{"formula": "ordered Si0.5Ge0.5", "sg": "I-4m2", "case": "-2.4% (001) biaxial strain, out-of-plane dimension fixed", "xc": "GLLB-SC", "electron band mass [m_0]": 0.26}
{"formula": "zirconium fluoride", "sg": "Ccce", "case": "under an applied pressure of 6 GPa", "xc": "GLLB-SC", "remark": "doubtful", "electron band mass [m_0]": 5.21}
{"formula": "manganous pyrophosphate", "sg": "P21/c", "xc": "RPBE", "remark": "not the ground state", "electron band mass [m_0]": 3.50}
{"formula": "Hg3Zn5S8", "sg": "Pm", "case": "+3% uniaxial strain along [010]", "xc": "PBE", "electron band mass [m_0]": 0.13}
{"formula": "Zn3HgS3Se", "sg": "P3m1", "case": "ε_[1-100] = +3%, uniaxial", "xc": "RPBE", "electron band mass [m_0]": 0.13}
{"formula": "Ge3TiO8", "sg": "Immm", "xc": "PBEsol", "remark": "doubtful", "electron band mass [m_0]": 1.18}
{"formula": "ordered WSe0.25S1.75", "sg": "Cm", "case": "-3% (100) biaxial strain, out-of-plane dimension fixed", "xc": "r2SCAN+D3(BJ)", "remark": "doubtful", "electron band mass [m_0]": 0.44}
{"formula": "Al2SiO5", "sg": "Pnma", "case": "in the unit cell of Ga2SiO5", "xc": "LDA", "electron band mass [m_0]": 0.39}